Calculated properties

At the DFT-HSE06 level, orthorhombic AlPO4 (Imm2) shows a theoretical direct gap E_g^dir of 5.94 eV.

At the DFT-r2SCAN level, the (11-23) surface of Re3B (R-3c) shows a work function of 5.18 eV.

According to DFT-r2SCAN, monoclinic Ca3O2Br2 (C2/m) has a formation energy from the elements of -2.77 eV atom⁻¹.

According to r²SCAN+U+rVV10, FeSnO(BO3) (Pnma) has a theoretical density of 4.82 g cm⁻³ and a formation energy with respect to competing phases of 62 meV per atom.

According to r²SCAN+rVV10, monoclinic Ge3S5 (C2/c) has a V/N of 27.8 A^3/atom.

At the DFT-r2SCAN level, LiScCoSb (F-43m) shows a formation energy from the elements of -0.55 eV atom⁻¹.

At the DFT-r2SCAN level, the (105) surface of BaFe2Ge2 (I4/mmm) shows an E_surf of 0.88 J m-2.

At the r²SCAN+U level, monoclinic VHfO4 (C2/m) shows a theoretical density of 6.25 g cm⁻³ and a formation energy with respect to competing phases of 45 meV per atom.

At the DFT-r2SCAN level, the (110) surface of orthorhombic CuPtHf (Pnma) shows an E_surf of 2.16 J m-2.

According to DFT-r2SCAN, monoclinic Al2Mn (C2/c) has a rigidity modulus of 67 GPa and an elastic modulus of 163 GPa.

At the r²SCAN+U level, monoclinic VMnO4 (Cm) shows an E(lowest non-altermagnetic order) − E(lowest altermagnetic order) of -48.5 meV per magnetic atom.

At the DFT-r2SCAN level, tetragonal NbTiY (I4/mmm) shows a V/N of 23.9 A^3/atom.